{"formula": "amorphous InGaZnO4", "case": "Zn atom (bonded to 3 O and 1 H; to 4 O without the defect; 1.77 Å from the defect) at interstitial H (charge -1; as H on metal; nearest metals Ga at 1.6 Å, Zn at 1.8 Å, Zn at 2.9 Å, Zn at 3.2 Å and Zn at 3.3 Å)", "xc": "LAK on r2SCAN geometries", "remark": "such values missed their lab check; a learned potential made the glass; the structure isn't a minimum in HSE06; usually not the lowest form at this charge", "electric quadrupole interaction constant C_Q(⁶⁷Zn) [MHz]": 36.2}
{"formula": "t-ZrO2:Ag (P42/nmc) with 6.25% Ag on the cation sublattice and 4.69% charge-compensating V_O on the O sublattice", "case": "stress-free, one quasi-random Zr30Ag2O61 cell", "xc": "DFT (PBEsol)", "remark": "not checked against measurements", "⟨ε∞⟩": 5.54}